First-principles data

Crystal; Space group; Theory; Result
Ni2ErSi2; I4/mmm; DFT (r2SCAN); "bare plasma frequency ωpl 5.10 eV; root-mean-square Fermi velocity 4.76 ×10⁵ m/s; bulk resistivity × electron mean free path 10.1 ×10⁻¹⁶ Ω m²; minimum plasma frequency 4.60 eV; Drude plasma energy (maximum over directions) 5.96 eV; ρ × λ (best axis) 7.93 ×10⁻¹⁶ Ω m²"
Zn2Cu2Ca3Si4; Immm; DFT (r2SCAN); "average Bader charge of Ca 1.40 e; average Bader charge of Cu -0.30 e; average Bader charge of Zn -0.39 e; average Bader charge of Si -0.70 e"